gas-phase dissociative electron attachment e⁻ + Hf(NMe2)3(OAc) → Hf(NMe2)3 + OAc⁻ by r2SCAN-D4//ωB97X-D3(BJ) (remark: not checked against measurements) => thermochemical threshold energy at 0 K 2.62 eV
gas-phase dissociative electron attachment e⁻ + P(SiMe3)Cl2 → P(SiMe3)Cl + Cl⁻ by PBE0-D3(BJ)//ωB97X-D3(BJ) (remark: not checked against measurements) => thermochemical threshold energy at 0 K -0.15 eV
the gas-phase dissociative ionization e⁻ + Co(CO)2(NO)(thf) → Co(CO)2(NO)⁺ + THF + 2 e⁻, thf: tetrahydrofuran by r2SCAN-D4//ωB97X-D3(BJ) (remark: not checked against measurements) => thermochemical threshold energy at 0 K 8.96 eV
gas-phase dissociative ionization e⁻ + La(OEt)3 → La(OEt)2 + OEt⁺ (rearranged) + 2 e⁻ by PBE0-D3(BJ)//ωB97X-D3(BJ) (remark: not checked against measurements) => thermochemical threshold energy at 0 K 10.77 eV
gas-phase dissociative ionization e⁻ + Cu(nacnac)(N2) → Cu(N2) + nacnac⁺ (rearranged) + 2 e⁻, nacnac: N,N'-dimethyl-2,4-pentanediiminato by PBE0-D3(BJ)//ωB97X-D3(BJ) (remark: not checked against measurements; a ligand is only loosely held, with no true bond) => thermochemical threshold energy at 0 K 8.34 eV
gas-phase NCO⁺ formation via e⁻ + ZrCl3(NCO) → ZrCl3 + NCO⁺ + 2e⁻ by CCSD(T)//ωB97X-D3(BJ) (remark: not checked against measurements) => thermochemical threshold energy at 0 K 16.74 eV
gas-phase dissociative electron attachment e⁻ + ZrCl3(dmae) → ZrCl3⁻ + dmae, dmae: 2-dimethylaminoethoxo by ωB97M-V//ωB97X-D3(BJ) (remark: not checked against measurements; a ground state's spin is unsure) => thermochemical threshold energy at 0 K 4.18 eV
gas-phase dissociative electron attachment e⁻ + Nb(tBu)F4 → Nb(tBu)F3 + F⁻ by ωB97M-V//ωB97X-D3(BJ) (remark: not checked against measurements) => thermochemical threshold energy at 0 K 1.95 eV